Relaxed structures from a DFT study of Mg on Si's site at the Si core of the basal 90° Shockley partial in SiC (P63mc)

They can include metastable forms and reference structures, such as a clean host or a free molecule. Learned potentials proposed many of the starting structures, and made any amorphous part.

The defect in the dipole's cell (C448MgSi447, charge +1, net moment 1 μB), relaxed in r2SCAN:
896
Lattice="19.5527 -20.1928 -1.5565 17.7566 20.1928 1.5522 0 0 12.3107" pbc="T T T"
Si 8.973 -2.384 -0.185
C 8.889 -5.5 -0.064
C 17.568 -17.964 -0.016
Si 19.365 -17.342 -0.01
C 19.451 -15.45 -0.011
Si 15.939 -14.789 -0.011
Si 21.242 -14.826 -0.012
C 15.971 -12.9 -0.011
C 21.282 -12.924 -0.013
Si 14.21 -12.262 -0.012
Si 19.512 -12.288 -0.012
Si 24.852 -12.316 -0.02
C 14.207 -10.392 -0.012
C 19.521 -10.396 -0.011
C 24.865 -10.405 -0.014
Si 12.43 -9.782 -0.015
Si 17.743 -9.764 -0.011
Si 23.084 -9.762 -0.012
Si 28.433 -9.77 -0.017
C 12.412 -7.91 -0.019
C 17.721 -7.871 -0.009
C 23.076 -7.849 -0.008
C 28.44 -7.839 -0.01
Si 8.883 -7.348 -0.036
Si 14.172 -7.278 -0.012
Si 19.49 -7.243 -0.008
Si 24.859 -7.209 -0.008
Si 30.231 -7.213 -0.017
C 14.131 -5.402 -0.007
C 19.439 -5.352 -0.004
C 24.834 -5.293 -0.002
C 30.252 -5.292 -0.021
Si 10.644 -4.884 -0.019
Si 5.406 -4.811 -0.022
Si 15.875 -4.747 -0.004
Si 21.204 -4.712 -0.005
Si 32.071 -4.691 -0.013
Si 26.625 -4.633 0.019
C 10.653 -3.053 -0.008
C 5.487 -2.925 -0.019
C 15.777 -2.856 0.005
C 21.095 -2.814 -0.004
C 32.138 -2.776 -0.017
Si 13.99 -2.253 0.006
Si 3.786 -2.238 0.01
Si 19.273 -2.202 0.001
Si 24.7 -2.15 0.02
Si 30.342 -2.124 -0.027
C 13.79 -0.365 0.03
C 19.073 -0.315 0.006
C 24.442 -0.251 0.007
C 35.994 -0.303 -0.005
Mg 27.542 0.463 0.048
C 26.586 -2.689 0.062
C 4.05 -0.346 0.071
Si 5.93 0.242 0.123
Si 11.994 0.229 0.073
Si 9.406 0.204 1.203
C 8.07 -3.026 1.362
C 8.97 2.095 1.413
C 20.226 -17.981 1.531
C 22.117 -15.468 1.529
C 16.804 -15.43 1.526
Si 23.919 -14.855 1.522
Si 18.584 -14.807 1.526
C 13.328 -12.873 1.526
C 18.623 -12.912 1.527
C 23.952 -12.943 1.521
Si 16.858 -12.277 1.526
Si 22.178 -12.299 1.525
C 11.55 -10.403 1.525
C 16.861 -10.395 1.527
C 22.19 -10.398 1.527
C 27.539 -10.415 1.522
Si 9.773 -9.8 1.521
Si 15.086 -9.77 1.527
Si 20.408 -9.764 1.528
Si 25.76 -9.764 1.525
C 9.765 -7.937 1.51
C 15.064 -7.888 1.526
C 20.391 -7.864 1.531
C 25.76 -7.84 1.53
Si 11.53 -7.319 1.525
Si 16.825 -7.254 1.53
Si 22.167 -7.233 1.531
Si 27.546 -7.199 1.532
C 6.255 -5.454 1.515
C 11.509 -5.46 1.53
C 16.775 -5.369 1.534
C 22.121 -5.335 1.534
C 27.549 -5.275 1.544
Si 8.028 -4.874 1.457
Si 13.242 -4.784 1.531
Si 18.528 -4.727 1.535
Si 23.895 -4.69 1.535
Si 29.371 -4.659 1.53
C 2.882 -2.87 1.54
C 13.169 -2.894 1.544
C 18.418 -2.833 1.539
C 23.792 -2.787 1.536
C 29.423 -2.753 1.531
Si 6.37 -2.357 1.526
Si 11.396 -2.309 1.527
Si 16.614 -2.217 1.545
Si 21.952 -2.187 1.537
Si 33.099 -2.173 1.527
C 1.337 -0.317 1.549
C 21.733 -0.296 1.534
C 33.331 -0.278 1.503
Si 19.911 0.328 1.541
Si 35.147 0.339 1.524
C 19.744 2.219 1.545
Si 5.18 2.794 1.544
Si 10.755 2.756 1.516
Si 16.16 2.822 1.548
Si 21.485 2.869 1.546
Si 31.846 2.907 1.544
C 5.247 4.694 1.535
C 10.69 4.658 1.531
C 16.073 4.711 1.544
C 21.407 4.748 1.545
C 31.92 4.79 1.541
Si 7.056 5.303 1.508
Si 12.472 5.314 1.54
Si 17.842 5.355 1.544
Si 23.158 5.401 1.548
Si 28.431 5.471 1.543
C 7.077 7.225 1.526
C 12.446 7.224 1.541
C 17.801 7.25 1.543
C 23.125 7.279 1.544
C 28.428 7.332 1.54
Si 10.656 7.849 1.538
Si 16.015 7.869 1.543
Si 21.346 7.887 1.543
Si 26.653 7.924 1.544
C 10.658 9.768 1.541
C 16.007 9.764 1.543
C 21.331 9.764 1.542
C 26.645 9.782 1.536
Si 14.229 10.401 1.543
Si 19.559 10.396 1.543
Si 24.868 10.388 1.538
C 14.249 12.309 1.545
C 19.571 12.287 1.543
C 24.865 12.254 1.534
Si 16.038 12.93 1.545
Si 21.346 12.9 1.541
C 16.089 14.826 1.548
C 21.386 14.782 1.542
Si 17.887 15.45 1.548
Si 27.617 -2.102 1.631
C 11.157 -0.42 1.594
C 16.402 -0.331 1.562
Si 3.147 0.302 1.567
Si 14.576 0.285 1.585
Si 29.837 0.435 1.561
Si 25.028 0.514 1.566
C 3.349 2.192 1.55
C 14.389 2.178 1.552
C 24.975 2.328 1.563
C 30.064 2.314 1.554
Si 26.729 2.976 1.57
C 26.67 4.844 1.574
C 17.994 17.348 1.555
Si 16.245 17.995 1.552
C 6.743 -0.522 1.759
C 27.97 -0.285 1.897
C 8.275 -0.526 2.471
Si 8.807 -2.356 2.906
Si 8.882 -7.335 3.044
C 8.877 -5.476 3.019
Si 10.617 -4.828 3.05
C 30.762 -0.239 3.012
Si 32.53 0.371 3.048
Si 7.942 2.717 2.972
C 7.955 4.639 3.026
C 17.569 -17.963 3.062
Si 19.363 -17.341 3.067
C 19.45 -15.448 3.066
Si 15.951 -14.776 3.066
Si 21.24 -14.824 3.065
C 15.978 -12.893 3.066
C 21.281 -12.923 3.064
Si 14.21 -12.269 3.066
Si 19.511 -12.288 3.066
Si 24.854 -12.318 3.058
C 14.208 -10.398 3.066
C 19.52 -10.397 3.067
C 24.866 -10.406 3.064
Si 12.433 -9.787 3.063
Si 17.742 -9.765 3.067
Si 23.083 -9.764 3.066
Si 28.433 -9.768 3.063
C 12.419 -7.92 3.059
C 17.72 -7.872 3.069
C 23.074 -7.853 3.07
C 28.44 -7.838 3.071
Si 14.174 -7.279 3.063
Si 19.489 -7.244 3.07
Si 24.855 -7.214 3.07
Si 30.231 -7.211 3.072
C 14.134 -5.402 3.066
C 19.437 -5.353 3.074
C 24.824 -5.304 3.073
C 30.254 -5.289 3.079
Si 5.407 -4.816 3.064
Si 15.875 -4.744 3.073
Si 21.201 -4.714 3.074
Si 32.078 -4.696 3.072
Si 26.611 -4.645 3.078
C 5.492 -2.939 3.073
C 10.575 -2.933 3.058
C 15.774 -2.851 3.081
C 21.089 -2.817 3.075
C 32.16 -2.795 3.076
C 26.545 -2.721 3.089
Si 3.78 -2.248 3.08
Si 13.982 -2.246 3.088
Si 19.269 -2.202 3.078
Si 24.675 -2.161 3.068
Si 30.383 -2.111 3.066
C 3.967 -0.35 3.11
C 13.705 -0.365 3.142
C 19.065 -0.315 3.075
C 24.385 -0.27 3.068
C 35.99 -0.302 3.071
Si 5.763 0.24 3.147
Si 0.497 0.321 3.091
Si 17.256 0.312 3.088
Si 22.529 0.361 3.079
C 6.067 2.129 3.067
C 11.667 2.12 3.087
C 17.081 2.204 3.084
C 22.374 2.245 3.086
C 32.699 2.26 3.072
Si 2.484 2.829 3.092
Si 13.458 2.782 3.091
Si 18.834 2.844 3.081
Si 24.096 2.924 3.116
Si 34.48 2.874 3.074
Si 29.279 3.018 3.1
C 13.381 4.68 3.081
C 18.748 4.729 3.081
C 24.044 4.79 3.094
C 29.303 4.865 3.082
Si 9.76 5.275 3.065
Si 15.161 5.334 3.083
Si 20.506 5.375 3.082
Si 31.073 5.449 3.08
Si 25.792 5.452 3.098
C 9.759 7.204 3.075
C 15.125 7.238 3.082
C 20.467 7.261 3.081
C 25.772 7.317 3.087
Si 7.978 7.856 3.069
Si 13.335 7.858 3.082
Si 18.685 7.879 3.081
Si 23.997 7.908 3.082
Si 29.312 7.929 3.08
C 13.332 9.765 3.082
C 18.673 9.765 3.081
C 23.984 9.772 3.078
Si 11.553 10.414 3.08
Si 16.899 10.399 3.082
Si 22.211 10.393 3.08
C 11.566 12.34 3.083
C 16.917 12.298 3.083
C 22.216 12.272 3.079
Si 18.698 12.918 3.083
Si 23.989 12.872 3.072
Si 13.363 12.95 3.082
C 18.749 14.808 3.085
C 13.403 14.855 3.083
Si 20.536 15.428 3.084
Si 15.215 15.468 3.086
C 15.312 17.369 3.087
Si 18.905 17.979 3.094
Si 11.824 0.22 3.189
C 27.54 2.386 3.16
Si 27.844 0.575 3.52
Si 8.339 0.213 4.294
C 8.056 -3.004 4.496
Si 29.956 0.55 4.501
C 8.797 2.08 4.503
C 20.224 -17.979 4.606
Si 22.034 -17.361 4.61
C 22.117 -15.466 4.603
C 16.805 -15.432 4.604
Si 23.918 -14.853 4.597
Si 18.585 -14.808 4.606
C 13.323 -12.882 4.605
C 18.623 -12.912 4.605
C 23.952 -12.943 4.597
Si 16.858 -12.277 4.606
Si 22.178 -12.3 4.602
C 11.551 -10.402 4.601
C 16.86 -10.395 4.606
C 22.19 -10.399 4.605
C 27.539 -10.417 4.598
Si 9.774 -9.8 4.596
Si 15.086 -9.769 4.604
Si 20.409 -9.764 4.606
Si 25.76 -9.764 4.603
C 9.766 -7.938 4.582
C 15.063 -7.886 4.604
C 20.392 -7.863 4.609
C 25.759 -7.84 4.608
Si 11.529 -7.317 4.588
Si 16.824 -7.254 4.607
Si 22.167 -7.231 4.609
Si 27.543 -7.194 4.611
C 6.255 -5.46 4.597
C 11.508 -5.453 4.582
C 16.774 -5.369 4.611
C 22.122 -5.332 4.613
C 27.531 -5.259 4.622
Si 8.019 -4.865 4.556
Si 13.249 -4.794 4.605
Si 18.527 -4.727 4.613
Si 23.898 -4.686 4.615
Si 29.332 -4.614 4.607
C 2.884 -2.864 4.62
C 13.184 -2.915 4.616
C 18.417 -2.833 4.617
C 23.802 -2.781 4.617
C 29.323 -2.633 4.604
Si 11.416 -2.362 4.628
Si 6.374 -2.298 4.609
Si 16.615 -2.216 4.62
Si 21.947 -2.183 4.616
Si 33.118 -2.176 4.603
C 1.349 -0.317 4.641
C 16.415 -0.33 4.627
C 21.694 -0.299 4.602
C 33.346 -0.281 4.593
Si 14.601 0.288 4.643
Si 19.891 0.328 4.614
Si 35.149 0.339 4.61
Si 25.103 0.386 4.646
C 3.363 2.187 4.634
C 14.405 2.18 4.625
C 19.729 2.219 4.62
C 24.964 2.282 4.645
C 30.148 2.399 4.622
Si 10.686 2.683 4.6
Si 5.2 2.78 4.628
Si 16.168 2.824 4.623
Si 21.468 2.868 4.624
Si 31.894 2.946 4.616
C 10.657 4.617 4.611
C 5.255 4.684 4.615
C 16.078 4.713 4.621
C 21.4 4.75 4.621
C 26.662 4.846 4.645
C 31.942 4.816 4.617
Si 7.063 5.29 4.588
Si 12.455 5.293 4.617
Si 17.845 5.356 4.621
Si 23.145 5.416 4.623
Si 28.427 5.461 4.627
C 7.08 7.217 4.604
C 12.438 7.213 4.618
C 17.803 7.251 4.621
C 23.119 7.289 4.619
C 28.427 7.326 4.621
Si 10.654 7.849 4.614
Si 16.016 7.87 4.62
Si 21.342 7.891 4.62
Si 26.652 7.924 4.622
C 10.658 9.768 4.617
C 16.008 9.765 4.62
C 21.328 9.767 4.619
C 26.644 9.782 4.613
Si 14.23 10.403 4.619
Si 19.557 10.397 4.62
Si 24.868 10.39 4.615
C 14.249 12.311 4.62
C 19.569 12.287 4.621
C 24.866 12.259 4.611
Si 16.038 12.93 4.621
Si 21.345 12.9 4.619
C 16.09 14.826 4.623
C 21.385 14.78 4.621
Si 17.887 15.451 4.625
C 17.995 17.35 4.63
Si 16.244 17.995 4.627
Si 27.369 -2.076 4.667
C 6.591 -0.403 4.688
Si 3.174 0.297 4.667
Si 26.672 2.992 4.667
C 11.028 -0.533 4.838
C 26.854 -0.244 4.827
C 9.485 -0.553 5.513
Si 8.974 -2.384 5.971
C 17.573 -17.964 6.141
Si 19.368 -17.342 6.146
C 19.453 -15.45 6.144
Si 15.941 -14.79 6.141
Si 21.243 -14.826 6.144
C 15.971 -12.901 6.143
C 21.282 -12.924 6.142
Si 14.207 -12.268 6.141
Si 19.512 -12.288 6.143
Si 24.852 -12.317 6.136
C 14.206 -10.396 6.142
C 19.52 -10.397 6.145
C 24.864 -10.405 6.141
Si 12.431 -9.782 6.139
Si 17.743 -9.764 6.144
Si 23.083 -9.763 6.144
Si 28.434 -9.773 6.137
C 12.413 -7.91 6.135
C 17.721 -7.872 6.146
C 23.074 -7.851 6.148
C 28.443 -7.845 6.142
Si 8.882 -7.348 6.119
Si 14.172 -7.277 6.143
Si 19.489 -7.243 6.148
Si 24.856 -7.212 6.149
Si 30.234 -7.216 6.135
C 8.889 -5.5 6.092
C 14.132 -5.401 6.148
C 30.258 -5.296 6.129
Si 10.644 -4.884 6.137
Si 5.406 -4.811 6.134
Si 32.079 -4.696 6.14
C 10.653 -3.053 6.148
C 5.486 -2.925 6.137
C 32.159 -2.789 6.134
Si 30.377 -2.115 6.119
C 24.232 -0.267 6.138
C 35.992 -0.303 6.149
C 30.675 -0.223 6.071
Si 32.505 0.373 6.116
C 11.694 2.121 6.143
Si 7.953 2.72 6.091
C 7.958 4.642 6.126
Si 9.761 5.279 6.145
Si 7.978 7.856 6.146
C 19.436 -5.352 6.152
C 24.827 -5.299 6.156
Si 15.876 -4.746 6.152
Si 21.199 -4.712 6.153
Si 26.615 -4.64 6.18
C 15.779 -2.854 6.161
C 21.086 -2.814 6.155
C 26.558 -2.704 6.234
Si 13.992 -2.252 6.161
Si 3.785 -2.238 6.166
Si 19.267 -2.199 6.158
Si 24.642 -2.13 6.18
C 13.793 -0.365 6.186
C 4.048 -0.346 6.226
C 19.06 -0.313 6.163
Si 11.995 0.229 6.229
Si 0.489 0.323 6.167
Si 17.246 0.312 6.172
Si 22.487 0.352 6.153
C 6.097 2.139 6.184
C 17.076 2.203 6.166
C 22.35 2.246 6.159
C 32.703 2.259 6.151
C 27.514 2.363 6.212
Si 13.471 2.793 6.155
Si 18.83 2.842 6.164
Si 24.064 2.942 6.159
Si 34.483 2.872 6.155
Si 29.27 2.961 6.165
C 13.387 4.686 6.157
C 18.747 4.728 6.161
C 24.03 4.807 6.157
C 29.294 4.829 6.164
Si 15.164 5.337 6.158
Si 20.504 5.375 6.162
Si 31.065 5.435 6.155
Si 25.781 5.459 6.171
C 9.76 7.206 6.152
C 15.127 7.239 6.159
C 20.467 7.262 6.16
C 25.77 7.321 6.162
Si 13.336 7.857 6.156
Si 18.685 7.879 6.16
Si 23.994 7.909 6.159
Si 29.312 7.931 6.157
C 13.335 9.763 6.157
C 18.672 9.765 6.16
C 23.983 9.774 6.155
Si 11.556 10.409 6.157
Si 16.898 10.399 6.16
Si 22.21 10.393 6.158
C 11.573 12.328 6.159
C 16.916 12.298 6.16
C 22.215 12.272 6.157
Si 13.367 12.946 6.161
Si 18.698 12.919 6.16
Si 23.99 12.869 6.152
C 13.412 14.847 6.162
C 18.749 14.81 6.163
Si 20.536 15.431 6.162
Si 15.22 15.465 6.163
C 15.324 17.365 6.166
Si 18.906 17.98 6.174
Si 5.929 0.243 6.278
Si 27.168 0.55 6.503
Si 9.407 0.204 7.358
C 8.07 -3.026 7.518
Si 8.028 -4.874 7.612
Si 29.947 0.401 7.637
Si 25.074 0.542 7.589
C 8.97 2.095 7.569
C 20.225 -17.981 7.689
C 22.117 -15.468 7.685
C 16.804 -15.431 7.68
Si 23.919 -14.855 7.677
Si 18.584 -14.807 7.681
C 13.327 -12.876 7.681
C 18.623 -12.912 7.682
C 23.952 -12.944 7.677
Si 16.858 -12.278 7.681
Si 22.178 -12.3 7.681
C 11.551 -10.401 7.679
C 16.86 -10.395 7.682
C 22.19 -10.399 7.683
C 27.54 -10.417 7.677
Si 9.773 -9.799 7.677
Si 15.086 -9.77 7.681
Si 20.408 -9.765 7.684
Si 25.76 -9.766 7.68
C 9.765 -7.937 7.665
C 15.064 -7.888 7.681
C 20.39 -7.864 7.686
C 25.761 -7.843 7.685
Si 11.53 -7.319 7.68
Si 16.825 -7.254 7.685
Si 22.166 -7.233 7.687
Si 27.55 -7.208 7.684
C 6.254 -5.454 7.67
C 11.509 -5.459 7.685
C 16.775 -5.368 7.69
C 22.117 -5.335 7.691
C 27.559 -5.293 7.689
Si 13.242 -4.783 7.686
Si 18.528 -4.726 7.692
Si 23.89 -4.688 7.693
Si 29.383 -4.674 7.681
C 2.882 -2.87 7.696
C 13.17 -2.893 7.699
C 18.419 -2.831 7.699
C 23.773 -2.79 7.7
C 29.454 -2.773 7.678
Si 6.37 -2.357 7.681
Si 11.397 -2.309 7.683
Si 16.614 -2.216 7.703
Si 21.939 -2.179 7.698
Si 33.108 -2.178 7.68
Si 27.661 -2.123 7.726
C 11.158 -0.42 7.75
C 1.333 -0.317 7.707
C 16.404 -0.33 7.723
C 21.693 -0.295 7.703
C 33.336 -0.281 7.665
Si 3.146 0.302 7.723
Si 14.577 0.286 7.744
Si 19.897 0.329 7.706
Si 35.151 0.339 7.685
C 3.348 2.192 7.706
C 14.39 2.178 7.709
C 19.732 2.22 7.703
C 30.09 2.29 7.697
C 24.914 2.393 7.705
Si 5.18 2.794 7.7
Si 10.756 2.756 7.672
Si 16.161 2.821 7.705
Si 21.472 2.868 7.701
Si 31.863 2.903 7.688
Si 26.658 3.019 7.728
C 5.247 4.694 7.691
C 10.691 4.658 7.687
C 16.074 4.711 7.7
C 21.401 4.75 7.702
C 31.922 4.785 7.694
C 26.664 4.864 7.715
Si 7.056 5.303 7.664
Si 12.473 5.313 7.696
Si 17.843 5.355 7.701
Si 23.148 5.411 7.705
Si 28.427 5.472 7.696
C 7.077 7.224 7.682
C 12.446 7.224 7.696
C 17.802 7.25 7.699
C 23.12 7.287 7.7
C 28.427 7.333 7.694
Si 10.656 7.848 7.692
Si 16.015 7.869 7.699
Si 21.343 7.89 7.699
Si 26.651 7.929 7.697
C 10.659 9.766 7.695
C 16.008 9.764 7.699
C 21.328 9.767 7.697
C 26.645 9.786 7.69
Si 14.23 10.4 7.698
Si 19.557 10.397 7.698
Si 24.867 10.389 7.693
C 14.249 12.308 7.699
C 19.57 12.288 7.699
C 24.865 12.255 7.689
Si 16.038 12.929 7.7
Si 21.345 12.901 7.697
C 16.09 14.825 7.702
C 21.386 14.782 7.698
Si 17.887 15.45 7.703
C 17.995 17.347 7.709
Si 16.247 17.994 7.705
C 28.204 -0.258 7.777
C 6.743 -0.522 7.914
C 8.276 -0.526 8.627
Si 8.807 -2.356 9.061
Si 7.942 2.717 9.127
C 17.563 -17.963 9.221
Si 19.361 -17.341 9.225
C 19.448 -15.449 9.222
Si 15.95 -14.778 9.219
Si 21.239 -14.825 9.221
C 15.977 -12.894 9.22
C 21.281 -12.923 9.22
Si 14.212 -12.265 9.22
Si 19.511 -12.288 9.221
Si 24.854 -12.319 9.213
C 14.208 -10.396 9.219
C 19.52 -10.397 9.223
C 24.866 -10.406 9.219
Si 12.433 -9.787 9.218
Si 17.742 -9.765 9.222
Si 23.083 -9.764 9.222
Si 28.433 -9.771 9.218
C 12.419 -7.92 9.214
C 17.721 -7.872 9.224
C 23.074 -7.853 9.225
C 28.442 -7.843 9.226
Si 8.882 -7.335 9.2
Si 14.174 -7.279 9.219
Si 19.49 -7.243 9.226
Si 24.855 -7.215 9.224
Si 30.234 -7.218 9.227
C 8.877 -5.476 9.175
C 14.134 -5.403 9.221
C 19.438 -5.352 9.23
C 24.827 -5.306 9.225
C 30.26 -5.3 9.233
Si 5.407 -4.816 9.22
Si 10.617 -4.828 9.205
Si 15.875 -4.744 9.229
Si 21.202 -4.712 9.232
Si 26.618 -4.659 9.21
Si 32.082 -4.703 9.226
C 5.492 -2.939 9.228
C 10.575 -2.934 9.213
C 15.774 -2.851 9.238
C 21.091 -2.815 9.241
C 32.169 -2.8 9.23
C 26.569 -2.746 9.187
Si 3.78 -2.248 9.236
Si 13.982 -2.246 9.244
Si 19.271 -2.201 9.24
Si 24.689 -2.131 9.2
Si 30.396 -2.136 9.22
C 19.072 -0.315 9.248
C 35.984 -0.301 9.234
C 24.395 -0.24 9.173
C 30.758 -0.25 9.18
Si 22.562 0.362 9.214
Si 32.545 0.375 9.214
C 6.066 2.129 9.223
C 11.667 2.12 9.243
C 17.082 2.204 9.244
C 22.366 2.248 9.241
C 32.701 2.26 9.229
Si 2.484 2.829 9.248
Si 13.458 2.782 9.248
Si 18.835 2.843 9.242
Si 34.483 2.875 9.23
Si 29.28 3.008 9.222
C 7.955 4.639 9.181
C 13.382 4.68 9.237
C 18.749 4.729 9.241
C 29.301 4.855 9.229
Si 9.76 5.275 9.221
Si 15.161 5.334 9.239
Si 20.507 5.375 9.241
Si 31.071 5.445 9.231
Si 25.783 5.468 9.249
C 9.759 7.204 9.23
C 15.125 7.237 9.238
C 20.468 7.262 9.239
C 25.769 7.328 9.237
Si 7.978 7.855 9.224
Si 13.335 7.857 9.237
Si 18.686 7.879 9.238
Si 23.994 7.911 9.238
Si 29.313 7.932 9.233
C 13.333 9.765 9.238
C 18.673 9.765 9.237
C 23.982 9.775 9.234
Si 11.554 10.412 9.235
Si 16.899 10.399 9.238
Si 22.21 10.394 9.235
C 11.568 12.337 9.237
C 16.916 12.298 9.239
C 22.215 12.273 9.235
Si 13.365 12.947 9.237
Si 18.698 12.919 9.239
Si 23.989 12.872 9.228
C 13.407 14.85 9.238
C 18.749 14.809 9.241
Si 20.535 15.428 9.239
Si 15.217 15.466 9.241
C 15.318 17.367 9.243
Si 18.904 17.979 9.25
C 3.967 -0.35 9.265
C 13.706 -0.365 9.299
Si 5.763 0.239 9.302
Si 11.824 0.22 9.345
Si 0.495 0.321 9.25
Si 17.26 0.312 9.253
C 27.527 2.388 9.258
Si 24.078 2.942 9.253
C 24.036 4.809 9.252
Si 27.789 0.57 9.384
Si 8.339 0.213 10.449
C 26.887 -0.336 10.6
C 9.766 -7.939 10.738
Si 11.528 -7.317 10.744
C 11.508 -5.454 10.738
Si 8.019 -4.865 10.711
C 8.056 -3.005 10.651
C 29.331 -2.655 10.746
Si 25.187 0.414 10.724
Si 29.992 0.564 10.652
C 8.797 2.08 10.658
Si 7.064 5.29 10.743
C 20.223 -17.979 10.762
Si 22.034 -17.361 10.766
C 22.116 -15.467 10.759
C 16.8 -15.432 10.76
Si 23.918 -14.853 10.752
Si 18.582 -14.808 10.761
C 13.332 -12.87 10.76
C 18.622 -12.913 10.761
C 23.952 -12.943 10.752
Si 16.857 -12.278 10.761
Si 22.178 -12.299 10.758
C 11.551 -10.402 10.757
C 16.86 -10.395 10.761
C 22.19 -10.399 10.761
C 27.539 -10.417 10.754
Si 9.774 -9.801 10.752
Si 15.085 -9.768 10.759
Si 20.409 -9.763 10.761
Si 25.76 -9.764 10.758
C 15.063 -7.886 10.76
C 20.394 -7.861 10.764
C 25.759 -7.84 10.763
Si 16.825 -7.254 10.763
Si 22.171 -7.229 10.764
Si 27.543 -7.195 10.764
C 6.255 -5.46 10.752
C 16.774 -5.369 10.767
C 22.13 -5.327 10.768
C 27.533 -5.261 10.769
Si 13.248 -4.795 10.76
Si 18.528 -4.727 10.769
Si 23.909 -4.678 10.766
Si 29.336 -4.628 10.757
C 2.884 -2.865 10.776
C 13.183 -2.915 10.771
C 18.417 -2.834 10.775
C 23.83 -2.765 10.769
Si 11.415 -2.362 10.783
Si 6.374 -2.298 10.764
Si 16.615 -2.217 10.777
Si 21.971 -2.183 10.772
Si 33.11 -2.176 10.765
Si 27.394 -2.118 10.754
C 6.592 -0.403 10.843
C 1.35 -0.317 10.797
C 16.415 -0.331 10.786
C 21.759 -0.295 10.772
C 33.324 -0.278 10.77
Si 3.174 0.297 10.822
Si 14.601 0.287 10.8
Si 19.921 0.33 10.78
Si 35.143 0.34 10.775
C 3.363 2.187 10.79
C 14.406 2.18 10.781
C 19.741 2.219 10.782
C 24.986 2.294 10.77
C 30.123 2.396 10.764
Si 10.686 2.683 10.755
Si 5.2 2.78 10.783
Si 16.169 2.825 10.78
Si 21.481 2.867 10.779
Si 31.888 2.947 10.767
Si 26.696 3.007 10.817
C 10.657 4.617 10.766
C 5.255 4.684 10.771
C 16.078 4.713 10.777
C 21.406 4.749 10.782
C 31.937 4.814 10.77
C 26.665 4.864 10.773
Si 12.455 5.293 10.773
Si 17.845 5.357 10.778
Si 23.152 5.414 10.785
Si 28.431 5.468 10.778
C 7.08 7.217 10.759
C 12.438 7.213 10.773
C 17.803 7.251 10.777
C 23.121 7.288 10.781
C 28.43 7.331 10.772
Si 10.654 7.849 10.77
Si 16.016 7.87 10.776
Si 21.344 7.891 10.778
Si 26.653 7.924 10.776
C 10.659 9.767 10.773
C 16.008 9.765 10.776
C 21.329 9.767 10.775
C 26.644 9.782 10.769
Si 14.23 10.402 10.776
Si 19.558 10.397 10.776
Si 24.869 10.39 10.771
C 14.249 12.311 10.777
C 19.57 12.287 10.777
C 24.866 12.259 10.766
Si 16.038 12.93 10.778
Si 21.345 12.9 10.775
C 16.089 14.826 10.78
C 21.385 14.78 10.776
Si 17.887 15.451 10.781
C 17.994 17.351 10.788
Si 16.243 17.994 10.785
C 11.027 -0.533 10.993
C 9.484 -0.553 11.669
Si 7.953 2.72 12.246
C 30.556 -0.213 12.261
Si 0.49 0.323 12.322
Si 17.251 0.311 12.326
Si 22.562 0.368 12.315
Si 32.474 0.386 12.294
C 6.098 2.139 12.339
C 11.694 2.121 12.299
C 17.08 2.203 12.322
C 22.385 2.247 12.319
C 32.68 2.263 12.309
C 27.537 2.491 12.333
Si 13.47 2.794 12.311
Si 18.836 2.842 12.319
Si 24.11 2.92 12.302
Si 34.474 2.873 12.313
Si 29.257 3.004 12.322
C 7.958 4.642 12.281
C 13.386 4.687 12.312
C 18.749 4.728 12.317
C 24.051 4.787 12.32
C 29.317 4.865 12.315
Si 9.761 5.279 12.3
Si 15.164 5.338 12.314
Si 20.507 5.373 12.318
Si 25.801 5.446 12.329
Si 31.074 5.452 12.313
C 9.76 7.207 12.307
C 15.126 7.239 12.314
C 20.467 7.261 12.316
C 25.775 7.313 12.318
Si 7.978 7.856 12.302
Si 13.336 7.857 12.311
Si 18.686 7.878 12.316
Si 24 7.906 12.317
Si 29.315 7.93 12.312
C 13.334 9.763 12.313
C 18.673 9.765 12.315
C 23.985 9.772 12.311
Si 11.555 10.409 12.313
Si 16.899 10.399 12.315
Si 22.212 10.392 12.313
C 11.572 12.328 12.317
C 16.916 12.298 12.317
C 22.216 12.271 12.312
Si 13.366 12.946 12.318
Si 18.698 12.919 12.316
Si 23.99 12.869 12.307
C 18.749 14.81 12.319
C 13.41 14.85 12.322
Si 20.536 15.431 12.318
Si 15.218 15.466 12.32
C 15.318 17.368 12.324
Si 18.906 17.98 12.33
